Task: estimate the DFT-r2SCAN result for Ti4Mn3Al (P4/mmm).
Answer: spin-wave bandwidth 585 meV, spin-wave stiffness constant D 1300 meV Å² and micromagnetic exchange stiffness 7.3 pJ/m

Q: What does r2SCAN+U give for AlEu3Na3P4 (No. 186)?
A: The Curie-Weiss temperature θCW is 17 K.

Q: What does r2SCAN+rVV10 and r2SCAN give for In2S3TeZn (No. 1)?
A: The h⁺ polaron eff. mass is 0.56 m_e.

Q: What does r2SCAN + spin-orbit coupling give for Ni4Pd5Pt2 (C2/m)?
A: The orbital magnetic moment of platinum with spins along [1 0 −0.14] is 0.119 μ_B.